Calculated properties

We ran HSE06 on RbKCdO2 (I4mm, No. 107) (-3% biaxial strain in the (001) plane) and found that its lattice constant a is 3.926 Å, its lattice constant c is 14.68 Å, its density is 3.950 g/cm³, its mean distance to the nearest neighbour is 2.307 Å, its shortest distance from O to its first shell of neighbours is 1.967 Å and its longest distance from O to its first shell of neighbours is 1.971 Å.
When Ti2GaC (R3m, No. 160) is calculated with rVV10, the calculated band gap is 0.0 eV.
When Sb2InSn (P4/mmm, No. 123) (-3% biaxial strain in the (001) plane, other dimensions held) is calculated with HISS, the calculated band gap is 0.0 eV.
When Pd5SnPb (P4/mmm, No. 123) (on the lattice of Pd5SnGe) is calculated with r2SCAN, the density of states within about 0.2 eV of the Fermi level is 0.184 states/eV per atom.
When Mn4Co3Pt (P4/mmm, No. 123) is calculated with PET-OMat-S (machine-learned potential), the formation energy is -0.1 eV per atom.
When Nb2Mn (P-3m1, No. 164) is calculated with PET-OMat-S (machine-learned potential) (remark: without LO-TO splitting), the highest zone-center phonon is 258 cm⁻¹.
We ran HSE06 on Mg2Cd3Se4Te (Imm2, No. 44) (on the lattice of Mg2Zn3Se4Te) and found that its calculated smallest direct gap is 2.133 eV.
We ran PBEsol on VRuCoAl (P4mm, No. 99) (on the lattice of VRuCoGa) and found that its longitudinal speed of sound in a polycrystal is 6.766 km/s, its transverse speed of sound in a polycrystal is 3.683 km/s and its elastic Debye temperature is 528.2 K.